Computed values

C2N2NbTi5 in C2 by r²SCAN → crystal density 5.425 g/cc, average nearest-neighbor distance ⟨dNN⟩ 2.099 Å, length of lattice vector a 9.106 Å, cell length b 5.290 Å, unit-cell parameter c 5.761 Å, β (conventional cell) 122.0 °
CdO6Sn2Zn in R3 by GW (G₀W₀@PBE) → theoretical band gap Eg 2.55 eV
BiNaO6Zr2 in P4mm by revTPSS → theoretical band gap Eg 2.83 eV
Ru2TaTi in P4/mmm by r²SCAN → min. optical phonon freq. at Γ (imag. as negative) 127.7 cm-1